DFT results

r²SCAN+rVV10 gives a random alloy of WS₀.₅Se₁.₅ (space group P6₃/mmc, no. 194) an average nearest-neighbor distance d(W–S) of 2.41 Å and an average nearest-neighbor distance d(W–Se) of 2.53 Å.
r²SCAN+rVV10 predicts that the (001) surface of TaS5 (space group P21/m) (ending in 2 S over S) has a surface formation energy of 0.15 J/m^2.